[r²SCAN+rVV10, against HSE06's band edges] dolomite-type SrMg(CO3)2, interstitial hydrogen (H_i): distance of the deepest charge transition level from the closer band edge = 3.42 eV, donor ionization energy ΔE_D from the conduction band edge = 3.65 eV, acceptor level position above E_v = 3.42 eV, ΔE_form(H_i, q = +1) at the VBM = -1.66 eV
[r²SCAN, against HSE06's band edges] Zn2TaN3 in Cmc21, #36, interstitial magnesium (Mg_i): distance of the deepest charge transition level from the closer band edge = 0.58 eV
[a hydrogen-like model (on r²SCAN+rVV10's band mass)] Ag2HgGeTe2S2 in C2, #5, interstitial hydrogen (H_i) (remark: a hydrogen-like estimate): distance of the deepest charge transition level from the closer band edge = 0.01 eV, donor ionization energy ΔE_D from the conduction band edge = 0.01 eV
[r²SCAN, against HSE06's band edges] CaBi2O6 in P-31m, #162, interstitial copper (Cu_i): distance of the deepest charge transition level from the closer band edge = 0.97 eV